DFT results

| crystal | space group | system | functional | result | lab value |
|---|---|---|---|---|---|
| intermetallic YAl2 | P6_3/mmc | - | r²SCAN | shear modulus 66 GPa; Young's modulus 157 GPa | - |
| TiP2O7 | P63/m | - | r²SCAN | mass density 2.69 g/cm3; formation energy with respect to competing phases 17 meV per atom; cohesive energy (E_coh) 5.79 eV per atom | TiP2O7 (cubic, Pa-3): density = 3.106 g/cm³ (x-ray data) |
| Pb2InTe2Br | Cmcm | - | r2SCAN+rVV10 | mass density 7.25 g/cm3; cohesive energy (E_coh) 3.08 eV per atom | - |
| intermetallic Nb3Be2 | P4/mbm | - | r²SCAN | net magnetic moment μ 0.00 μB per atom | - |
| yttrium aluminum carbide (YAl3C3) | Pnma | (111)-oriented surface | r2SCAN+rVV10 | surface formation energy 2.03 J m⁻² | - |
| RbY3(CN2)5 | P2_1/m | - | HSE06 | calculated lowest direct bandgap 3.76 eV | - |
| Sr2Pb2TeSe3 | I4/mmm | - | r²SCAN | r2SCAN electronic dielectric constant 11.33 | - |
| Li2Tl3AgIn6Se12 | I-4 | - | r2SCAN+rVV10 | net magnetic moment μ 0.00 μB per atom | - |
| ZrSbPS2 | R3m | - | HSE06 | calculated lowest direct bandgap 0.76 eV; calculated band gap including spin-orbit coupling 0.06 eV | - |
| indium gallium antimonide (InGaSb2) | Pmc2_1 | (110)-oriented surface | r2SCAN+rVV10 | surface formation energy 0.51 J m⁻² | - |
| MgScZrTi2N5 | R3m | - | r²SCAN | mass density 5.14 g/cm3; formation energy with respect to competing phases 47 meV per atom; cohesive energy (E_coh) 6.30 eV per atom; density of states at the Fermi level 0.27 per eV per atom | - |
| SrHg4TeS4 | C2 | - | r2SCAN+rVV10 | shear modulus 15 GPa; Young's modulus 37 GPa | - |